* TiSi(010) (No. 65), thickness t = 8.2 Å: r2SCAN (remark: doubtful: it includes the strain energy of another functional's geometry) surface energy 1.17 J/m2
* rock-salt NaCl (Fm-3m), (001) surface, 11.2 Å film: PET-MAD-S 1.6 (machine-learned potential) surface energy 0.20 J/m2; vs expt.: surface energy 0.3 J/m² ((001) face, extrapolated to 0 K, cleavage or contact angle)
* CuSe(110) (No. 216), thickness t = 7.6 Å: r2SCAN surface energy 0.49 J/m2
* Sc2CO (R-3m), (10-10) surface, 3.7 Å film: r2SCAN surface energy 2.36 J/m2
* GeSiO4 (Cmmm), (100) surface, 15.3 Å film: PBEsol (remark: doubtful: it includes the strain energy of another functional's geometry) surface energy 1.30 J/m2
* Ca2SeTe(11-20) (No. 160), thickness t = 7.1 Å: PET-OMat-S+D3(BJ) (machine-learned potential) surface energy 0.50 J/m2
* BiIn2(11-20) (No. 194), thickness t = 5.5 Å: PBE surface energy 0.26 J/m2
* Cr2BaAs2(101) (No. 139), thickness t = 7.6 Å: PBEsol (remark: not the ground state) surface energy 1.06 J/m2